Calculated properties

- MgCaSi2O6 in No. 148: LDA calculated bandgap energy 5.14 eV
- C14 Al2Hf in No. 194, neutral Al_Hf, 36-atom supercell: r2SCAN electronic density of states near the Fermi level (within about 0.4 eV) 0.361 states/eV per atom
- Co2CuS4 in No. 141, neutral Co_Cu, 28-atom host supercell, chemical potentials taken from the elemental phases: MACE-MPA-0 (machine-learned potential) formation energy E_f -0.08 eV
- Ag3LiBr4 in No. 12, (010) face, thickness t = 4.1 Å: PBE electron affinity (EA) 3.62 eV
- InScN2 in No. 123, (110) face, thickness t = 6.8 Å: r2SCAN (remark: doubtful: it includes the strain energy of another functional's geometry) surface energy per unit area 1.10 J/m^2
- Ge in No. 164, neutral O_i, 36-atom host supercell, chemical potentials taken from the elemental phases: PBEsol (remark: doubtful) formation energy E_f -1.36 eV
- CoFe6Mn in No. 123, Ir_Co, substituted fraction x = 1/4: PBE cell length a 5.705 Å, unit-cell edge length c 2.840 Å, average of the 8 shortest interatomic distances from the doping site 2.524 Å, ΔV/V (per-atom volumes) 1.554 %
- Co2Mn in No. 164, (0001) face, thickness t = 6.0 Å: MS2 (remark: doubtful) DOS at the Fermi level 1.220 states/eV per atom